Computed values

6-layer stack of BN in Ab Bc Ca Bc Ca Bc stacking, site order: bottom to top, uppercase = anion | optB86b-vdW (remark: not checked against measurements; this method probably binds layers somewhat too strongly) | interlayer binding energy per interface: 25.66 meV Å⁻²